Calculated properties

| Formula | Symmetry | System | Functional | Remark | Result |
|---|---|---|---|---|---|
| Mn3Cr2V | P4/mmm, No. 123 | - | GGA-PBEsol | - | average volume per atom 11.0 Å³/atom |
| Sc2GeTe | P63/mmc | Sb substituting for Ge, 1 in 8 | r2SCAN+rVV10 | doubtful: it includes the strain energy of another functional's geometry | substitution energy E_sub -0.43 eV |
| CdCu2GeTe4 | I-42m, No. 121 | - | r2SCAN0 | - | theoretical highest occupied to lowest unoccupied eigenvalue gap 1.410 eV |
| Cs2NH5 | Cm | (010) surface, 6.6 Å film | r²SCAN | - | electron affinity 0.53 eV |
| Ru6Al5P | C2/m | Ga substituting for Al (site 2 of 3), 1 in 10 | MS-PBEl | - | density of states within about 0.4 eV of the Fermi energy 0.565 states/eV per atom |
| ZnAu3Ba4 | Pmm2, No. 25 | neutral Au_Zn center, 32-atom simulation cell | HSE | - | density of states within about 0.4 eV of the Fermi energy 0.631 states/eV per atom |
| Al3Ga2Ag | C2/m, No. 12 | (010) surface, 4.3 Å thick | DFT-LDA | - | work function φ 4.41 eV |
| CrAsTe | Pca2_1, No. 29 | (100) surface, 6.3 Å thick | r²SCAN | - | electron affinity 4.76 eV |
| Rb2PdCl4F2 | C2/m | Cu substituting for Pd, 1 in 4 | r²SCAN | - | total spin moment per cell 1.004 Bohr magnetons; maximum atom-resolved spin moment 0.616 Bohr magnetons |
| Ni6AuCu2Sn3 | I4/mmm | neutral Ni vacancy (8-fold site), 24-atom cell | r²SCAN | - | density of states within about 0.4 eV of the Fermi energy 0.558 states/eV per atom |
| EuIn4 | C2/m | (100) surface, 11.1 Å film | r²SCAN | - | theoretical E_gap 0.00 eV |
| Ag3Au2La3 | P-62m, No. 189 | (10-10) surface, 12.9 Å thick | GGA-PBEsol | - | theoretical E_gap 0.00 eV |
| FeNb2Te6 | C2/m | - | r2SCAN+rVV10 | doubtful: it includes the strain energy of another functional's geometry | formation energy from the elements -0.34 eV/atom |
| ZnCuIrSr | R3m, No. 160 | neutral v_Sr center, 32-atom simulation cell | r²SCAN | - | mean outward displacement of first-shell atoms from the defect site -0.022 Å; largest displacement of a host atom 0.507 Å |
| Cu | Fm-3m | In substituting for Cu, 1 in 27 | GGA-PBEsol | doubtful | substitution energy E_sub 0.28 eV |
| Cu2Au13 | P-1, No. 2 | In_Au center (site 6 of 7), on 1 of 26 sublattice sites | SG4 | - | density of states within about 0.4 eV of the Fermi energy 0.287 states/eV per atom |
| FeRu2Nb | P4/mmm, No. 123 | - | mBEEF | - | density of states within about 0.2 eV of the Fermi energy 0.548 states/eV per atom; mean Fermi velocity ⟨vF⟩ 3.945 10⁵ m/s; spin polarization near EF -48.90 %; maximum atom-resolved spin moment 3.354 Bohr magnetons |
| Bi2Te3 | Pnma | sheet, 2 layers | r2SCAN+D3(BJ) | - | direction-averaged hole mass mh (harmonic mean) 0.699 m_e |
| GaScMg | Pnma, No. 62 | (001) surface, 4.1 Å thick | PET-OMAD-S (machine-learned potential) | - | γ_surf 1.20 J/m2 |
| VMoS3Se | Cm, No. 8 | free-standing 2D crystal, 1-layer slab | r2SCAN+D3(BJ) | - | average nearest-neighbor distance ⟨dNN⟩ 2.374 Å; thickness d from the bottommost to the topmost atom 3.175 Å; cell parameter a 3.208 Å; lattice parameter b 5.573 Å |
| Zn2Cu2Ca | I4/mmm, No. 139 | neutral v_Zn center (5-fold site), 30-atom simulation cell | r²SCAN | - | density of states within about 0.4 eV of the Fermi energy 0.413 states/eV per atom |
| Ti5Mg | P-6m2, No. 187 | (11-20) surface, 8.8 Å thick | DFT-LDA | - | density of states within about 0.2 eV of the Fermi energy 1.314 states/eV per atom |
| CrLiRbO4 | P6_3, No. 173 | Pt_Li center, on 1 of 6 sublattice sites | evGW@r2SCAN | - | theoretical largest energy gap near the Fermi level 4.485 eV; theoretical highest occupied to lowest unoccupied eigenvalue gap 4.485 eV |
| IrCdRbCl6 | P312, No. 149 | - | DD-RSH-CAM | - | theoretical largest energy gap near the Fermi level 6.297 eV; theoretical highest occupied to lowest unoccupied eigenvalue gap 6.297 eV |